Simulation summary

Within vdW-DF2, MgCp2 adsorbed on bare RuAl(110) (coverage 1.00 per nm², reacted: split into MgC5H5 (on Al and Ru) and C5H5 (on Ru), 5 Mg-C bonds opened) (remark: the same calculation in r2SCAN+rVV10 missed its lab check; other products may be lower) is found to have a reactive adsorption energy from the gas (negative if exothermic) of -1.34 eV.
MoOI2 adsorbed on Si-terminated Mo5Si3(110) was studied in rev-vdW-DF2, where its shortest bond from adsorbate Mo to surface Si equals 2.45 Å, its shortest bond from adsorbate Mo to surface Mo equals 2.83 Å, its shortest bond from adsorbate I to surface Mo equals 2.81 Å, its shortest bond from adsorbate O to surface Si equals 1.67 Å, its longest Mo-I bond length within the adsorbate equals 2.93 Å and its Mo-O bond length within the adsorbate equals 1.98 Å.
Within r2SCAN-D4//PBE0-D3(BJ), the gas-phase reaction [Sc(SH)3]2 → 2 Sc(SH)3 (remark: not checked against measurements) is found to have a dissociation enthalpy at 298 K of 217.0 kJ/mol.
A Zn atom (with a share of the trapped electrons; neighbours O at 1.92 and 1.95 Å; nearest metal Ga at 2.40 Å; 4.44 Å from the defect) at an O vacancy holding one H (charge -1; as H on metal; the missing O was bonded to 2 Ga and 2 Zn; nearest metals Zn at 2.0 Å, Ga at 2.0 Å, Zn at 2.0 Å, Ga at 2.4 Å and Zn at 3.3 Å) in InGaZnO₄ (amorphous) was studied in HSE06 on r2SCAN geometries (remark: such values missed their lab check; a learned potential made the glass; metals trap two of the electrons, and in HSE06 such forms are almost never as stable as charge +1), where its quadrupole coupling C_Q of ⁶⁷Zn equals 49.0 MHz and its field-gradient asymmetry η equals 0.27.